Calculated properties

* bixbyite yttrium oxide, substitutional Ge impurity at the Y site, Y site in a shell of 6 O, mean radius 2.28 Å, charge states -1 and -2 with net moments of 0 μB and 1 μB respectively, the -1 state being metastable: HSE06 (remark: one vibration describes it poorly; such values missed their lab check) dimensionless Huang–Rhys coupling constant S for the defect relaxing in charge state -1 from its charge -2 geometry 61, effective harmonic phonon energy of the q = -1 potential energy curve in the -1/-2 configuration coordinate diagram 22 meV, effective harmonic phonon energy of the q = -2 potential energy curve in the -1/-2 configuration coordinate diagram 20 meV
* baddeleyite (zirconia), N at an interstitial site, total spin moment of 0 μB in the -1 charge state and 1 μB in the -2 charge state: HISS (remark: a lower electronic state was found; one charge is never the lowest (negative U); one vibration describes it poorly; such values missed their lab check) dimensionless Huang–Rhys coupling constant S for the defect relaxing in charge state -1 from its charge -2 geometry 77, effective harmonic phonon energy of the q = -1 potential energy curve in the -1/-2 configuration coordinate diagram 45 meV, effective harmonic phonon energy of the q = -2 potential energy curve in the -1/-2 configuration coordinate diagram 34 meV